Task: estimate the a learned potential, on a structure that the potential relaxed and DFT didn't result for tetragonal Mg3N4Re in I4/mmm.
Answer: V_MLIP (MLIP-relaxed geometry, not DFT-relaxed) 9.72 A^3/atom, MLIP formation energy (MLIP-relaxed structure, no DFT relaxation) -0.550 eV per atom and ΔE_MLIP vs. competing phases (MLIP-relaxed, not DFT-relaxed) 90 meV per atom

Task: estimate the a learned potential, on a structure that the potential relaxed and DFT didn't result for orthorhombic Nb2O6Y in Pnma.
Answer: V_MLIP (MLIP-relaxed geometry, not DFT-relaxed) 12.02 A^3/atom, MLIP formation energy (MLIP-relaxed structure, no DFT relaxation) -3.195 eV per atom and ΔE_MLIP vs. competing phases (MLIP-relaxed, not DFT-relaxed) 57 meV per atom